Relaxed structures from a DFT study of O on As's site next to interstitial H in AlAs (F-43m)

They can include metastable forms, forms that only their symmetry keeps from distorting, and reference structures, such as a clean host or a free molecule. Many lattices were held, and may come from another functional. Learned potentials proposed many of the starting structures, and made any amorphous part.

A supercell with the defect (108 Al, 107 As, 1 H and 1 O atoms, charge +2), relaxed in r2SCAN:
217
Lattice="0 0 17.0359 0 17.0361 0 -17.0361 0 0" pbc="T T T"
Al -11.346 0.016 0.002
Al -5.723 0.04 0.019
Al -14.194 2.842 0.001
Al -2.84 2.848 0.004
Al -8.521 2.853 0.006
Al -17.029 5.671 0.005
Al -11.36 5.677 0.002
Al -5.67 5.68 0.002
Al -14.18 8.506 0.008
Al -8.53 8.514 0.004
Al -2.8 8.517 0.002
Al -11.354 11.356 0.001
Al -14.128 14.224 0.028
Al -8.547 14.212 0.015
Al -3.184 14.527 0.329
As -1.38 10.079 1.277
As -15.615 1.422 1.425
As -9.934 1.43 1.423
As -4.262 1.425 1.421
As -12.781 4.262 1.421
As -7.093 4.266 1.421
As -1.42 4.261 1.421
As -15.62 7.105 1.414
As -9.941 7.097 1.422
As -4.246 7.114 1.413
As -12.776 9.94 1.418
As -7.104 9.934 1.424
As -4.306 12.741 1.446
As -15.597 12.829 1.409
As -9.942 12.776 1.425
As -12.741 15.639 1.444
As -7.109 15.621 1.424
As -1.391 15.644 1.448
Al -14.19 0.007 2.847
Al -11.36 2.846 2.844
Al -5.682 2.849 2.848
Al 0.002 2.847 2.842
Al -14.2 5.683 2.842
Al -8.518 5.681 2.842
Al -2.834 5.688 2.84
Al -11.359 8.516 2.843
Al -5.672 8.518 2.84
Al 0 8.583 2.771
Al -14.196 11.354 2.834
Al -8.528 11.355 2.843
Al -2.801 11.357 2.835
Al -8.526 0.012 2.852
Al -2.857 0.038 2.878
Al -17.028 14.187 2.873
Al -11.346 14.198 2.857
Al -5.723 14.216 2.879
As -1.407 7.141 4.215
As -15.622 9.946 4.247
As -4.243 9.945 4.241
As -12.778 1.425 4.264
As -7.096 1.424 4.263
As -1.414 1.431 4.27
As -15.618 4.263 4.26
As -9.937 4.262 4.26
As -4.254 4.266 4.259
As -12.779 7.099 4.259
As -7.094 7.102 4.256
As -9.94 9.937 4.26
As -12.783 12.779 4.254
As -7.11 12.77 4.27
As -1.42 12.779 4.266
As -15.615 15.622 4.261
As -9.934 15.62 4.269
As -4.262 15.618 4.264
Al -11.36 0.004 5.686
Al -5.683 0.009 5.689
Al 0.002 0.002 5.687
Al -14.198 2.843 5.683
Al -8.52 2.843 5.682
Al -2.843 2.849 5.689
Al -11.358 5.679 5.679
Al -5.679 5.679 5.679
Al -0.003 5.697 5.662
Al -14.201 8.517 5.672
Al -8.518 8.516 5.677
Al -2.833 8.518 5.668
Al -17.031 11.355 5.683
Al -11.365 11.356 5.674
Al -5.668 11.355 5.673
Al -14.194 14.197 5.682
Al -8.521 14.203 5.692
Al -2.84 14.201 5.688
As -15.619 1.42 7.102
As -9.937 1.421 7.101
As -4.254 1.42 7.105
As -12.777 4.259 7.099
As -7.096 4.259 7.098
As -1.413 4.262 7.102
As -15.619 7.1 7.095
As -9.937 7.098 7.096
As -4.253 7.1 7.092
As -12.782 9.936 7.094
As -7.091 9.937 7.09
As -1.42 9.937 7.096
As -15.616 12.777 7.098
As -9.946 12.777 7.093
As -4.259 12.777 7.098
As -12.782 15.618 7.101
As -7.094 15.618 7.105
As -1.42 15.618 7.1
Al -14.2 0.002 8.523
Al -8.518 0.003 8.521
Al -2.834 0 8.527
Al -11.358 2.839 8.518
Al -5.679 2.839 8.519
Al -0.004 2.822 8.537
Al -14.199 5.674 8.514
Al -8.52 5.675 8.515
Al -2.843 5.675 8.515
Al -17.034 8.519 8.511
Al -11.361 8.513 8.51
Al -5.681 8.509 8.509
Al -8.528 11.349 8.496
Al -14.194 11.357 8.514
Al -2.84 11.354 8.507
Al -17.029 14.201 8.511
Al -11.36 14.198 8.516
Al -5.671 14.199 8.519
As -12.78 1.419 9.938
As -7.095 1.417 9.94
As -15.619 4.256 9.939
As -9.937 4.257 9.937
As -4.253 4.253 9.939
As -12.778 7.094 9.933
As -7.096 7.095 9.934
As -1.413 7.097 9.937
As -15.614 9.933 9.937
As -9.935 9.933 9.925
As -4.261 9.94 9.935
As -12.776 12.773 9.935
As -7.124 12.788 9.913
As -1.42 12.777 9.927
As -15.62 15.61 9.945
As -9.942 15.619 9.936
As -1.407 1.376 9.981
As -4.247 15.61 9.952
Al -5.681 5.669 11.349
Al -8.528 8.504 11.343
Al -2.855 8.492 11.332
Al -5.739 11.342 11.304
Al -17.015 11.384 11.321
Al -11.345 11.355 11.34
Al -14.181 14.203 11.347
Al -11.359 0.003 11.356
Al -5.673 0.001 11.357
Al -14.202 2.831 11.357
Al -8.518 2.837 11.355
Al -2.833 2.829 11.357
Al -17.034 5.671 11.359
Al -11.361 5.67 11.353
Al -14.188 8.512 11.352
Al -8.53 14.2 11.353
Al -2.802 14.199 11.356
Al -0.001 16.967 11.424
As -4.323 12.819 12.734
As -15.623 1.407 12.785
As -9.941 1.421 12.776
As -4.246 1.404 12.783
As -12.783 4.254 12.775
As -7.092 4.252 12.776
As -1.42 4.256 12.776
As -15.614 7.098 12.773
As -9.935 7.086 12.772
As -4.261 7.096 12.779
As -12.741 9.915 12.755
As -7.112 9.932 12.771
As -1.38 9.944 12.785
As -15.576 12.748 12.771
As -9.942 12.778 12.771
As -12.776 15.615 12.779
As -7.105 15.621 12.772
As -1.38 15.473 12.918
Al -3.266 10.993 13.829
Al -8.529 0.004 14.195
Al -17.031 2.843 14.195
Al -11.365 2.835 14.196
Al -5.67 2.835 14.195
Al -14.194 5.674 14.198
Al -8.528 5.657 14.188
Al -2.84 5.667 14.194
Al -17.013 8.481 14.225
Al -11.345 8.5 14.195
Al -5.738 8.466 14.181
Al -14.135 11.328 14.169
Al -8.548 11.342 14.182
Al -11.355 14.197 14.196
Al -5.754 14.184 14.212
Al -14.196 17.03 14.194
Al -2.803 17.032 14.195
Al -16.905 14.051 14.344
H -0.813 11.962 14.803
O -0.539 12.628 15.469
As -12.783 1.414 15.619
As -7.11 1.432 15.608
As -1.421 1.426 15.618
As -15.616 4.258 15.616
As -9.946 4.254 15.616
As -4.259 4.259 15.616
As -12.776 7.095 15.613
As -7.122 7.075 15.626
As -1.419 7.087 15.616
As -15.575 9.931 15.589
As -9.942 9.932 15.617
As -12.771 12.776 15.616
As -7.154 12.777 15.616
As -9.942 15.622 15.615
As -4.307 15.643 15.579
As -4.321 9.896 15.656
As -15.597 15.606 15.669
Al -16.905 11.503 16.892
Al -17.028 0.033 17.028
Al -5.753 11.373 17.022
